Simulation summary

| formula | space group | case | method | remark | result |
|---|---|---|---|---|---|
| NdSH | P4/nmm, #129 | - | LDA (VWN) | - | largest spin moment on one atom 3.053 μB |
| Ta2Mo4C3 | Cm | - | N12 | doubtful: it includes the strain energy of another functional's geometry | energy of formation -0.4 eV per atom |
| RhCo₇ | Fm3̄m, #225 | +1.5% biaxial strain in the (001) plane | GGA-PBEsol | - | density of states within about 0.2 eV of the Fermi level 1.259 states/eV per atom; spin polarisation near the Fermi level -60.75 %; largest spin moment on one atom 1.789 μB; magnetocrystalline anisotropy (positive for an easy axis) -0.045 meV/atom; magnetocrystalline anisotropy per volume (positive for an easy axis) -0.651 MJ/m³; orbital moment of the most magnetic element 0.074 μB |
| Ca3PdGa3Ge2 | P-62m | +2% biaxial strain in the (0001) plane | r²SCAN | - | strain normal to the (0001) plane -1.142 % |